Relaxed structures from a DFT study of Au on Ga's site at the As core of the Frank partial of vacancy type in GaAs (F-43m)

They can include metastable forms and reference structures, such as a clean host or a free molecule. Learned potentials proposed many of the starting structures, and made any amorphous part.

The defect in the dipole's cell (As308AuGa307), relaxed in r2SCAN:
616
Lattice="21.3215 -21.2769 -1.8854 20.0624 21.2769 1.9412 0 0 16.0337" pbc="T T T"
Ga 10.353 -3.493 -0.083
As 23.968 -11.873 0.049
Ga 26.286 -11.038 0.031
As 26.294 -8.58 0.035
Ga 28.541 -7.614 0.012
As 33.072 -7.459 0.037
Ga 7.897 -6.59 0.025
As 28.517 -5.206 0.027
As 14.856 -4.964 0.04
Ga 24.015 -4.542 0.045
As 7.976 -4.104 -0.001
Ga 30.561 -3.881 0.039
Ga 3.357 -2.951 0.017
As 24.111 -2.108 0.046
Ga 29.548 -1.698 0.036
Ga 26.372 -1.221 0.025
As 3.498 -0.466 0.028
As 37.707 -0.356 0.044
As 19.101 -18.344 0.086
Ga 21.487 -17.58 0.089
As 21.579 -15.117 0.068
Ga 23.935 -14.336 0.058
Ga 16.943 -14.103 0.071
As 17.002 -11.639 0.063
Ga 19.347 -10.951 0.06
Ga 12.429 -10.393 0.067
As 19.383 -8.502 0.058
As 12.449 -7.935 0.072
Ga 21.705 -7.755 0.052
Ga 14.822 -7.392 0.054
Ga 35.276 -6.265 0.054
As 21.716 -5.31 0.055
Ga 17.201 -4.334 0.063
As 35.282 -3.738 0.051
Ga 37.64 -2.853 0.053
As 17.26 -1.917 0.093
Ga 19.569 -1.178 0.069
Au 12.709 -0.747 0.114
Ga 14.787 2.011 0.257
As 12.415 1.553 1.082
Ga 9.468 7.567 1.791
As 7.35 6.195 1.941
As 14.087 7.643 1.938
As 9.532 10.026 1.88
Ga 11.686 11.33 1.919
Ga 27.452 -14.283 2.039
As 27.472 -11.783 2.043
Ga 29.687 -10.624 2.02
As 29.764 -8.161 2.035
Ga 25.154 -7.764 2.042
As 8.98 -7.53 2.037
Ga 11.33 -6.911 2.037
Ga 31.897 -6.787 2.045
As 25.157 -5.314 2.046
As 11.361 -4.408 2.029
Ga 27.416 -4.385 2.031
As 31.893 -4.277 2.044
Ga 13.771 -4.035 2.029
As 4.523 -3.82 2.015
Ga 6.916 -3.138 2.003
Ga 34.057 -2.937 2.048
As 27.734 -1.954 2.034
As 7.194 -0.626 1.985
As 34.062 -0.307 2.038
Ga 4.821 0.324 2.004
Ga 38.948 0.453 2.046
Ga 31.871 0.996 2.03
Ga 25.293 1.958 2.037
As 4.961 2.826 2.006
As 32.152 3.48 2.019
Ga 7.361 3.626 2.017
Ga 34.536 4.033 2.02
As 25.297 4.365 2.027
Ga 27.642 4.934 2.021
Ga 20.824 5.312 2.034
As 34.647 6.52 2.007
As 27.721 7.368 2.003
As 20.846 7.75 1.999
Ga 30.1 7.873 2.003
Ga 23.161 8.493 1.998
Ga 16.331 8.574 1.973
As 30.124 10.331 1.99
As 23.197 10.939 1.981
As 16.306 11.017 1.955
Ga 25.54 11.631 1.983
Ga 18.611 11.862 1.966
As 25.589 14.085 1.968
As 18.639 14.319 1.954
Ga 20.979 15.105 1.961
As 21.048 17.565 1.951
As 22.674 -18.407 2.097
Ga 17.932 -17.492 2.089
As 25.113 -15.145 2.065
As 18.059 -15.014 2.075
Ga 20.42 -14.278 2.073
As 20.48 -11.816 2.063
As 13.546 -11.329 2.059
Ga 22.815 -11.044 2.055
Ga 15.9 -10.718 2.066
As 22.845 -8.587 2.053
As 15.929 -8.27 2.065
Ga 18.276 -7.625 2.063
As 18.305 -5.189 2.069
Ga 20.617 -4.454 2.062
As 20.698 -2.018 2.068
As 13.868 -1.628 2.123
Ga 23.002 -1.247 2.053
Ga 16.22 -1.062 2.135
As 22.985 1.181 2.052
As 16.246 1.328 2.093
Ga 18.513 2.107 2.07
As 18.535 4.531 2.062
Ga 13.977 5.251 2.159
As 11.554 4.739 2.564
As 12.743 1.544 3.515
As 10.838 6.888 3.673
Ga 12.893 8.275 3.919
As 12.891 10.708 3.931
As 15.15 14.246 3.946
As 17.505 17.597 3.945
As 19.968 20.876 3.94
Ga 26.274 -11.036 4.047
Ga 12.438 -10.374 4.044
As 26.285 -8.577 4.049
As 12.454 -7.914 4.021
Ga 28.518 -7.581 4.032
As 33.077 -7.471 4.048
Ga 7.868 -6.615 4.042
As 28.505 -5.182 4.043
As 7.917 -4.141 4.036
Ga 30.559 -3.876 4.046
As 35.282 -3.739 4.05
Ga 3.363 -2.953 4.013
Ga 29.546 -1.695 4.019
Ga 26.375 -1.226 4.049
As 3.505 -0.47 3.983
As 37.705 -0.356 4.047
Ga 1.162 0.397 3.985
As 30.53 0.506 4.039
Ga 35.355 0.515 4.033
As 8.536 2.626 4.049
As 35.612 3.047 4.028
Ga 3.741 3.655 3.993
As 28.732 4.125 4.044
As 21.913 4.459 4.045
Ga 31.119 4.485 4.035
Ga 24.22 5.202 4.047
As 31.207 6.944 4.012
Ga 33.571 7.487 4.012
As 24.274 7.634 4.003
As 17.438 7.783 3.999
Ga 26.614 8.293 3.985
Ga 19.735 8.59 4.005
As 26.651 10.73 3.981
As 19.752 11.038 3.978
Ga 29.026 11.279 3.988
Ga 15.131 11.767 3.958
Ga 22.079 11.805 3.982
As 22.129 14.262 3.967
Ga 24.483 14.984 3.973
Ga 17.468 15.127 3.955
Ga 19.874 18.399 3.95
As 19.102 -18.346 4.096
Ga 21.488 -17.584 4.102
As 21.577 -15.121 4.08
Ga 23.932 -14.34 4.072
Ga 16.941 -14.109 4.076
As 23.961 -11.876 4.062
As 17.002 -11.644 4.066
Ga 19.348 -10.952 4.067
As 19.386 -8.503 4.065
Ga 21.708 -7.756 4.059
Ga 14.819 -7.353 4.064
Ga 35.277 -6.267 4.06
As 21.72 -5.311 4.063
As 14.852 -4.91 4.064
Ga 24.02 -4.543 4.053
Ga 17.209 -4.331 4.079
Ga 10.288 -3.617 4.146
Ga 37.639 -2.853 4.06
As 24.113 -2.109 4.059
As 17.311 -1.915 4.12
Ga 19.608 -1.163 4.083
Ga 8.253 0.122 4.125
As 26.395 1.155 4.05
As 19.558 1.267 4.099
Ga 21.857 2.025 4.056
Ga 15.083 2.115 4.058
As 15.17 4.509 4.115
Ga 17.431 5.351 4.067
Ga 12.74 -0.771 4.17
Ga 10.989 3.131 4.315
As 10.368 -1.205 4.808
Ga 28.609 1.835 4.802
Ga 9.551 7.328 5.798
As 9.597 9.877 5.839
As 7.339 6.152 5.904
Ga 11.686 11.309 5.934
Ga 27.486 -14.305 6.05
As 27.486 -11.8 6.039
Ga 29.716 -10.666 5.964
As 29.776 -8.188 6.009
As 8.976 -7.563 6.045
Ga 31.895 -6.783 6.044
As 4.475 -3.844 6.027
Ga 6.843 -3.16 6.041
As 34.122 -0.337 6.046
Ga 4.665 0.341 6.016
Ga 31.931 0.876 6.038
Ga 25.22 1.92 6.045
As 4.941 2.825 5.997
As 32.148 3.417 6.028
Ga 7.36 3.606 6.023
Ga 34.521 4.024 6.03
As 25.34 4.35 6.033
Ga 27.669 5.072 6.025
As 34.645 6.512 6.019
As 13.991 7.526 5.954
As 27.709 7.47 6.01
As 20.858 7.738 6.005
Ga 30.105 7.897 6.009
Ga 16.248 8.516 5.993
Ga 23.169 8.489 6.006
As 30.134 10.353 5.996
As 23.193 10.931 5.988
As 16.284 10.979 5.969
Ga 25.537 11.598 5.991
Ga 18.593 11.845 5.978
As 25.571 14.052 5.98
As 18.631 14.307 5.963
Ga 20.974 15.099 5.967
As 21.05 17.562 5.953
As 22.683 -18.406 6.11
Ga 17.93 -17.493 6.096
As 25.13 -15.146 6.073
As 18.057 -15.015 6.081
Ga 20.416 -14.279 6.081
As 20.478 -11.816 6.072
As 13.535 -11.308 6.063
Ga 22.811 -11.042 6.065
Ga 15.897 -10.727 6.065
As 22.845 -8.585 6.064
As 15.929 -8.281 6.056
Ga 25.152 -7.759 6.054
Ga 18.276 -7.633 6.071
Ga 11.362 -7.083 6.057
As 25.158 -5.309 6.057
As 18.306 -5.2 6.079
As 11.418 -4.655 6.055
Ga 20.617 -4.461 6.069
Ga 27.415 -4.376 6.051
As 31.892 -4.27 6.05
Ga 13.759 -4.019 6.084
Ga 34.072 -2.953 6.055
As 20.694 -2.027 6.09
As 27.752 -1.947 6.051
Ga 22.997 -1.255 6.07
Ga 16.222 -1.037 6.112
As 6.927 -0.63 6.059
Ga 38.955 0.45 6.052
As 22.942 1.172 6.059
Ga 18.399 2.107 6.099
As 18.509 4.535 6.087
Ga 13.897 5.08 6.102
Ga 20.808 5.296 6.053
As 13.873 -1.579 6.165
As 16.07 1.365 6.166
As 12.097 3.453 6.431
As 10.387 -1.181 7.334
Ga 28.609 1.838 7.276
Ga 8.33 0.214 7.943
As 10.696 6.871 7.858
As 12.875 10.661 7.945
As 19.99 20.879 7.945
Ga 26.286 -11.036 8.047
Ga 28.542 -7.613 8.03
Ga 7.867 -6.636 8.045
As 28.518 -5.204 8.044
As 7.918 -4.166 8.027
Ga 10.283 -3.616 7.959
Ga 3.352 -2.955 8.033
Ga 26.376 -1.219 8.047
As 3.487 -0.47 8.039
Ga 1.153 0.398 8.023
As 30.53 0.506 8.038
As 26.396 1.161 8.041
As 8.578 2.83 8.046
As 35.611 3.044 8.034
Ga 3.759 3.655 8.002
As 28.73 4.133 8.013
Ga 31.12 4.488 8.016
Ga 24.223 5.196 8.021
As 31.207 6.947 8.012
Ga 33.568 7.501 8.015
As 24.267 7.626 8.016
As 17.444 7.775 7.993
Ga 12.828 8.199 7.952
Ga 26.607 8.281 8.032
Ga 19.738 8.583 7.999
As 26.639 10.714 8.007
As 19.749 11.031 7.983
Ga 29.011 11.258 8
Ga 15.111 11.755 7.964
Ga 22.074 11.795 7.989
As 15.144 14.241 7.955
As 22.114 14.25 7.975
Ga 24.464 14.964 7.977
Ga 17.465 15.126 7.963
As 17.506 17.598 7.952
Ga 19.88 18.402 7.956
As 19.098 -18.345 8.103
Ga 21.484 -17.58 8.105
As 21.578 -15.118 8.084
Ga 23.934 -14.335 8.074
Ga 16.943 -14.107 8.083
As 23.968 -11.873 8.065
As 17.003 -11.644 8.07
Ga 19.348 -10.954 8.076
Ga 12.429 -10.403 8.081
As 26.294 -8.579 8.052
As 19.387 -8.505 8.074
As 12.449 -7.949 8.086
Ga 21.707 -7.756 8.069
As 33.072 -7.457 8.055
Ga 14.82 -7.399 8.059
Ga 35.276 -6.265 8.072
As 21.721 -5.311 8.072
As 14.86 -4.97 8.056
Ga 24.019 -4.542 8.062
Ga 17.204 -4.335 8.082
Ga 30.561 -3.879 8.057
As 35.282 -3.738 8.068
Ga 37.64 -2.854 8.069
As 24.117 -2.107 8.071
As 17.264 -1.917 8.123
Ga 29.549 -1.696 8.051
Ga 19.575 -1.176 8.098
Ga 12.71 -0.602 8.123
As 37.706 -0.357 8.059
Ga 35.356 0.512 8.058
As 19.571 1.255 8.073
Ga 21.866 2.017 8.069
As 15.11 4.513 8.141
As 21.92 4.451 8.051
Ga 17.386 5.344 8.097
Ga 10.716 4.374 8.196
Ga 14.953 2.109 8.262
As 12.596 1.725 8.91
Ga 9.464 7.574 9.816
As 9.531 10.031 9.901
Ga 11.686 11.331 9.939
Ga 29.686 -10.623 10.041
Ga 27.417 -4.385 10.048
As 4.501 -3.834 10.035
Ga 6.889 -3.165 10.027
As 7.146 -0.648 10.001
Ga 4.795 0.322 10.016
Ga 31.872 0.996 10.045
As 4.958 2.823 10.022
As 32.151 3.48 10.035
Ga 7.365 3.615 10.032
Ga 34.536 4.033 10.036
As 25.293 4.363 10.047
Ga 27.639 4.931 10.039
As 7.351 6.19 9.957
As 34.646 6.52 10.022
As 27.719 7.365 10.021
As 14.089 7.645 9.956
As 20.84 7.74 10.016
Ga 30.098 7.869 10.019
Ga 23.154 8.481 10.016
Ga 16.333 8.577 9.991
As 30.121 10.326 10.006
As 23.185 10.925 9.998
As 16.306 11.02 9.973
Ga 25.524 11.608 10
Ga 18.611 11.862 9.984
As 25.563 14.056 9.985
As 18.637 14.319 9.971
Ga 20.977 15.103 9.978
As 21.044 17.563 9.967
As 22.67 -18.407 10.113
Ga 17.931 -17.492 10.106
As 25.111 -15.144 10.081
As 18.058 -15.013 10.09
Ga 20.419 -14.279 10.09
Ga 27.451 -14.281 10.051
As 20.479 -11.817 10.08
As 27.471 -11.782 10.058
As 13.544 -11.336 10.077
Ga 22.814 -11.045 10.072
Ga 15.903 -10.736 10.073
As 22.845 -8.588 10.07
As 15.935 -8.294 10.063
As 29.763 -8.16 10.054
Ga 25.154 -7.765 10.059
As 8.958 -7.566 10.057
Ga 18.277 -7.632 10.078
Ga 11.312 -6.972 10.061
Ga 31.896 -6.786 10.063
As 25.159 -5.314 10.063
As 18.31 -5.196 10.082
As 11.33 -4.491 10.053
Ga 20.62 -4.458 10.077
As 31.893 -4.276 10.062
Ga 13.739 -4.129 10.056
Ga 34.057 -2.937 10.065
As 20.694 -2.021 10.094
As 27.737 -1.953 10.054
As 13.725 -1.734 10.084
Ga 22.999 -1.248 10.076
Ga 16.099 -1.089 10.112
As 34.063 -0.306 10.055
Ga 38.946 0.452 10.062
As 22.981 1.179 10.078
As 16.252 1.305 10.137
Ga 25.29 1.956 10.058
Ga 18.517 2.087 10.098
As 18.532 4.517 10.079
Ga 20.818 5.3 10.054
Ga 13.989 5.251 10.168
As 11.563 4.739 10.581
As 12.73 1.471 11.422
As 10.841 6.881 11.691
Ga 12.893 8.27 11.937
As 12.447 -7.938 12.049
Ga 28.516 -7.58 12.049
As 14.87 -5 12.045
Ga 3.353 -2.957 12.033
Ga 29.548 -1.695 12.035
As 3.49 -0.473 11.998
Ga 1.153 0.397 12.002
As 35.611 3.048 12.045
Ga 3.737 3.656 12.006
As 31.205 6.94 12.029
Ga 33.569 7.482 12.03
As 24.263 7.621 12.022
As 17.431 7.767 12.015
Ga 26.603 8.277 12.004
Ga 19.726 8.578 12.022
As 12.891 10.704 11.95
As 26.636 10.711 11.999
As 19.744 11.028 11.995
Ga 29.011 11.252 12.008
Ga 15.131 11.764 11.977
Ga 22.07 11.794 11.999
As 15.15 14.244 11.964
As 22.117 14.251 11.985
Ga 24.47 14.969 11.99
Ga 17.467 15.125 11.974
As 17.503 17.595 11.963
Ga 19.871 18.398 11.968
As 19.963 20.875 11.955
As 19.101 -18.345 12.114
Ga 21.487 -17.583 12.119
As 21.576 -15.12 12.097
Ga 23.931 -14.34 12.089
Ga 16.941 -14.11 12.093
As 23.96 -11.876 12.079
As 17.001 -11.646 12.084
Ga 19.347 -10.954 12.084
Ga 26.273 -11.037 12.064
Ga 12.432 -10.391 12.067
As 26.285 -8.578 12.066
As 19.385 -8.505 12.082
Ga 21.707 -7.758 12.076
As 33.077 -7.473 12.065
Ga 14.825 -7.419 12.068
Ga 7.852 -6.637 12.059
Ga 35.277 -6.268 12.078
As 21.72 -5.313 12.08
As 28.504 -5.182 12.06
Ga 24.019 -4.546 12.07
Ga 17.203 -4.339 12.084
As 7.893 -4.164 12.055
Ga 30.56 -3.876 12.064
Ga 10.265 -3.658 12.15
As 35.282 -3.739 12.067
Ga 37.638 -2.852 12.077
As 24.112 -2.112 12.077
As 17.241 -1.921 12.106
Ga 19.553 -1.176 12.087
Ga 26.374 -1.228 12.066
Ga 12.697 -0.835 12.137
As 37.706 -0.355 12.066
Ga 8.218 0.128 12.108
As 30.532 0.505 12.055
Ga 35.356 0.515 12.05
As 26.395 1.153 12.069
As 19.537 1.255 12.136
Ga 21.841 2.013 12.084
Ga 15.02 2.086 12.072
As 8.54 2.625 12.058
As 28.73 4.121 12.061
As 21.9 4.447 12.068
As 15.156 4.483 12.131
Ga 31.118 4.483 12.053
Ga 24.208 5.19 12.068
Ga 17.415 5.332 12.08
Ga 11.018 3.078 12.294
As 10.312 -1.221 12.708
Ga 28.61 1.832 12.819
Ga 9.557 7.321 13.817
As 7.338 6.158 13.916
As 9.598 9.871 13.858
Ga 29.715 -10.666 13.98
As 29.776 -8.188 14.025
Ga 13.774 -4.129 14.035
As 4.475 -3.843 14.045
Ga 4.655 0.343 14.025
As 4.937 2.826 14.009
As 32.148 3.416 14.045
Ga 7.354 3.617 14.024
Ga 34.521 4.023 14.048
Ga 27.665 5.065 14.043
As 34.644 6.511 14.037
As 13.987 7.507 13.972
As 27.704 7.462 14.028
As 20.842 7.721 14.023
Ga 30.1 7.886 14.027
Ga 16.242 8.502 14.01
Ga 23.155 8.475 14.024
As 30.127 10.338 14.016
As 23.18 10.917 14.005
As 16.281 10.968 13.987
Ga 11.686 11.306 13.952
Ga 25.525 11.584 14.008
Ga 18.589 11.837 13.996
As 25.556 14.037 13.997
As 18.628 14.301 13.981
Ga 20.97 15.094 13.986
As 21.043 17.558 13.973
As 22.685 -18.405 14.126
Ga 17.93 -17.491 14.114
As 25.13 -15.145 14.09
As 18.056 -15.012 14.101
Ga 20.415 -14.278 14.099
Ga 27.486 -14.305 14.065
As 20.476 -11.815 14.09
As 27.486 -11.8 14.055
As 13.535 -11.312 14.085
Ga 22.81 -11.042 14.083
Ga 15.899 -10.733 14.089
As 22.843 -8.585 14.082
As 15.928 -8.291 14.084
Ga 25.151 -7.76 14.071
As 8.966 -7.571 14.062
Ga 18.272 -7.633 14.086
Ga 11.346 -7.087 14.079
Ga 31.894 -6.784 14.06
As 25.157 -5.31 14.075
As 18.299 -5.199 14.091
As 11.41 -4.659 14.068
Ga 20.611 -4.463 14.084
Ga 27.414 -4.377 14.068
As 31.893 -4.271 14.068
Ga 6.842 -3.147 14.056
Ga 34.072 -2.952 14.072
As 20.673 -2.03 14.09
As 27.752 -1.949 14.067
As 13.82 -1.736 14.122
Ga 22.981 -1.26 14.078
Ga 16.142 -1.084 14.125
As 6.915 -0.619 14.062
As 34.123 -0.337 14.064
Ga 38.956 0.451 14.071
Ga 31.931 0.875 14.056
As 22.939 1.167 14.078
Ga 25.218 1.914 14.063
Ga 18.332 2.078 14.127
As 25.336 4.343 14.051
As 18.477 4.507 14.108
Ga 13.873 5.057 14.113
Ga 20.782 5.276 14.073
As 15.983 1.322 14.194
As 12.116 3.389 14.426
As 10.416 -1.021 15.195
Ga 28.611 1.834 15.293
Ga 8.333 0.263 15.924
As 10.705 6.844 15.874
Ga 1.159 0.399 16.043
Ga 3.76 3.656 16.017
As 28.731 4.129 16.031
Ga 31.12 4.486 16.034
Ga 24.218 5.193 16.037
As 31.206 6.944 16.031
Ga 33.567 7.499 16.035
As 24.263 7.623 16.032
As 17.422 7.739 16.011
Ga 12.826 8.192 15.966
Ga 26.603 8.277 16.049
Ga 19.72 8.562 16.016
As 12.874 10.655 15.961
As 26.634 10.71 16.024
As 19.741 11.015 16.001
Ga 29.005 11.25 16.018
Ga 15.11 11.751 15.98
Ga 22.067 11.788 16.007
As 15.143 14.238 15.972
As 22.112 14.245 15.994
Ga 24.463 14.965 15.995
Ga 17.464 15.124 15.981
As 17.505 17.597 15.97
Ga 19.878 18.402 15.976
As 19.991 20.88 15.965
As 30.531 0.504 16.055
Ga 35.356 0.513 16.076
As 26.398 1.159 16.056
As 19.557 1.253 16.084
Ga 21.854 2.015 16.081
As 8.558 2.854 16.053
As 35.611 3.045 16.052
As 21.914 4.449 16.066
Ga 17.337 5.295 16.12
Ga 10.729 4.33 16.191
As 15.044 4.439 16.17
